First-principles data

transition-state theory on optB88-vdW//r²SCAN+rVV10 (no better than guessing on published processes) predicts that the initial uptake of (cyclopentadienyl)trimethoxohafnium after the inhibitor aniline (100 Pa; a layer with a one-molecule gap in each cell wherever it stays) on bare W(110) versus amorphous SiO2 with 4.1 OH per nm² (precursor at 10 Pa) (remark: r2SCAN+rVV10 missed its lab check on sticking probabilities; first steps on ideal surfaces, not a film's selectivity; one patch of a glass that a learned potential made; the slab has a lower form; this approach missed its lab check on selectivity; uptake on W(110) may be too high) has a lg of the substrate-to-substrate uptake rate ratio, W(110) divided by SiO2, T = 150 °C of 0.0, a lg of the substrate-to-substrate uptake rate ratio, W(110) divided by SiO2, T = 250 °C of 0.0 and a lg of the substrate-to-substrate uptake rate ratio, W(110) divided by SiO2, T = 350 °C of 0.1.